Calculated properties

formula; case; method; remark; result
an O vacancy with 2 N in place of 2 O beside it near the interface of amorphous La2O3 on amorphous SiO2; 0.5 Å into the amorphous La2O3 from interface 1; DFT-r2SCAN; "one site in one model; a metastable level in HSE06; the same calculation in HSE06 missed its lab check"; transition level above valence band of amorphous La2O3 (+1/0) 0.38 eV
an O vacancy near the interface of amorphous La2O3 on amorphous HfO2; 5.4 Å into the amorphous HfO2 from interface 1, at a site bonded to 3 Hf; DFT-r2SCAN; "one site in one model; a metastable level in HSE06; the glass itself may hold the carrier; not converged with the cell's size; a lower structure may be missing; the same calculation in HSE06 missed its lab check"; transition level above valence band of amorphous La2O3 (+2/+1) 3.44 eV